{"formula": "Ca2NH (11-20) surface", "sg": "R-3m", "case": "10.6 Å thick film", "xc": "GW (G0W0@r²SCAN)", "theoretical smallest direct gap [eV]": 2.419}
{"formula": "W2S3Te", "sg": "Cm", "case": "2D sheet, 2-layer", "xc": "HISS", "theoretical smallest direct gap [eV]": 1.089}